When GeRbS₃Tl [C2/m] is calculated with r2SCAN+rVV10, the hole effective mass along b is 0.61 m0, the effective mass of holes in a direction inclined at 2° to [101̄] is 1.8 m0 and the hole mass 21° off the ab-plane normal is 4.1 m0. We ran HSE06 on NaAlSiO4 [P213] and found that its calculated smallest valence-to-conduction band separation at the same k-point is 6.36 eV and its calculated band gap with SOC is 6.31 eV. When ClCu₆InO₈ [Fm3̄m] is calculated with r2SCAN, the electronic density of states at the Fermi level N(EF) is 0.14 per eV per atom. We ran r2SCAN on CaSr₅Zn₆ [Cmmm] and found that its electronic density of states at the Fermi level N(EF) is 0.68 per eV per atom. We ran r2SCAN on As₂C₃N₃Zr₈ [P3̄m1] and found that its unscreened free-carrier plasma energy ħω_p is 2.93 eV, its smallest principal Drude plasma energy ħω_p is 1.54 eV, its lowest plasmon energy ħω_pl is 20.08 eV, its localized surface plasmon resonance quality factor −ε1/ε2 at 633 nm is 0.42, its solar-weighted absorptance of an optically thick sample is 42 % and its light transmittance τv of a 10 nm layer is 36 %. We ran r2SCAN on Y2Mg [P4/mmm] and found that its Y 4d electron count per atom (filled states) is 2.2 and its barycentre of the filled part of the Y 4d band referenced to the Fermi energy is -0.95 eV. When BaPd₂Zn₂ [Fddd] is calculated with r2SCAN, the Vzz(Ba) is -7.13 ×10²¹ V/m², the Ba-site field-gradient asymmetry parameter is 0.65, the Ba quadrupolar coupling constant CQ (absolute value) is 40.7 MHz, the highest-frequency Ba NQR line is 21.7 MHz, the Vzz(Pd) is 9.13 ×10²¹ V/m² and the Pd-site field-gradient asymmetry parameter is 0.98. When Co₂RhZr₃ [P4/mmm] is calculated with r2SCAN, the reflectivity at 450 nm is 46 %, the reflectivity at 550 nm is 46 %, the reflectivity at 633 nm is 47 % and the reflectivity at 650 nm is 47 %. We ran r2SCAN on Au3In2Sn2 [C2/m] and found that its 5d-projected local density of states at the Fermi level per eV per gold atom is 0.074, its 5s-projected local density of states at the Fermi level per eV per indium atom is 0.10, its 5p-projected local density of states at the Fermi level per eV per indium atom is 0.38, its 5s-projected local density of states at the Fermi level per eV per tin atom is 0.082 and its 5p-projected local density of states at the Fermi level per eV per tin atom is 0.45. When double perovskite Ba₂InO₆Ta is calculated with r2SCAN, the energy above the convex hull is 0.0 meV/atom, the atomisation energy per atom is 6.13 eV atom⁻¹, the mass per unit volume is 7.73 g/cc and the E_form (SOC) is -2.978 eV atom⁻¹. We ran r2SCAN on CoInSn₄ [C2/c] and found that its Vzz(Co) is 0.40 ×10²¹ V/m², its Co-site field-gradient asymmetry parameter is 0.78, its Co quadrupolar coupling constant CQ (absolute value) is 4.02 MHz, its highest-frequency Co NQR line is 0.805 MHz, its Vzz(In) is 1.88 ×10²¹ V/m² and its In-site field-gradient asymmetry parameter is 0.14. We ran r2SCAN+U on Cr₃LaO₁₂Ti₄ [Im3̄] and found that its highest-frequency O NQR line is 0.299 MHz. We ran r2SCAN on Pd₄SnTi [C2/m] and found that its Ti 3d electron count per atom (filled states) is 2.7, its barycentre of the filled part of the Ti 3d band referenced to the Fermi energy is -2.35 eV, its Pd 4d electron count per atom (filled states) is 9.3, its barycentre of the filled part of the Pd 4d band referenced to the Fermi energy is -3.21 eV, its Sn 5s electron count per atom (filled states) is 1.4 and its barycentre of the filled part of the Sn 5s band referenced to the Fermi energy is -8.13 eV. When CdF₁₀Pb₄ [R3̄m] is calculated with r2SCAN shifted to the HSE06 gap, the no(589 nm) is 1.79 and the nc(589 nm) is 1.80. When Ge₂IrLaNi [I4̄m2] is calculated with r2SCAN, the real part of the dielectric function at 633 nm is 5.7 and the imaginary part of the dielectric function at 633 nm is 15. We ran HSE06 on Cr₂O₅Ti [Cmcm] and found that its calculated smallest valence-to-conduction band separation at the same k-point is 3.09 eV. When BiLa₂Sb [R3̄m] is calculated with r2SCAN+rVV10, the absorption cross section per unit volume of a small sphere in water from 400 to 700 nm is 11 μm²/μm³ and the absorption cross section per unit volume of a small sphere in water from 700 to 1350 nm is 4.8 μm²/μm³. We ran r2SCAN on NaSrB12 [Fm-3m] and found that its reflectivity at 450 nm is 21 %, its reflectivity at 550 nm is 11 %, its reflectivity at 633 nm is 4 % and its reflectivity at 650 nm is 3 %. When Bi₂Te₆TiTl₃ [C2/m] is calculated with r2SCAN+rVV10, the Ti quadrupolar coupling constant CQ (absolute value) is 35.8 MHz and the highest-frequency Ti NQR line is 7.51 MHz. When Cu₂MnTe₂ [F4̄3m] is calculated with r2SCAN, the bulk/shear modulus ratio is 2.88, the longitudinal acoustic velocity is 3.74 km s⁻¹, the vt is 1.82 km s⁻¹, the mean sound speed is 2.05 km s⁻¹, the Debye temperature is 218 K and the minimum lattice thermal conductivity κ_min is 0.53 W/(m·K). We ran r2SCAN on Ba₅Zn₆ [Cmmm] and found that its G-modulus is 5.8 GPa, its Young modulus is 16.1 GPa, its Poisson's ratio σ is 0.38, its mass per unit volume is 4.90 g/cc, its incompressibility K is 21.1 GPa and its A^U is 1.4. We ran r2SCAN on Ba₂O₁₂Pt₃Sb [R3̄m] and found that its formation energy is -1.34 eV atom⁻¹. When Ag2Au4Sn [Cmmm] is calculated with r2SCAN, the formation energy is 0.02 eV atom⁻¹. We ran r2SCAN+rVV10 on GeIn₂SnTe₄ [P2/m] and found that its single-crystal elastic constant C44 is 27.5 GPa, its single-crystal elastic constant C55 is 28.3 GPa, its single-crystal elastic constant C66 is 20.6 GPa, its single-crystal elastic constant C15 is -10.0 GPa, its single-crystal elastic constant C25 is 9.1 GPa and its single-crystal elastic constant C35 is -0.5 GPa.